{"formula": "Y2RhSi3", "sg": "P6/mmm", "xc": "DFT (r2SCAN)", "wavelength (dip in reflectance) [nm]": 390, "reflectance (dip in reflectance) [%]": 41}
{"formula": "LiMgHf2Rh4", "sg": "R-3m", "xc": "DFT (r2SCAN)", "wavelength (dip in reflectance) [nm]": 540, "reflectance (dip in reflectance) [%]": 32}
{"formula": "LiAcPt2Si2", "sg": "P-3m1", "xc": "DFT (r2SCAN)", "wavelength (dip in reflectance) [nm]": 700, "reflectance (dip in reflectance) [%]": 46}
{"formula": "Zr6CoSi2", "sg": "P-62m", "xc": "DFT (r2SCAN)", "wavelength (dip in reflectance) [nm]": 410, "reflectance (dip in reflectance) [%]": 45}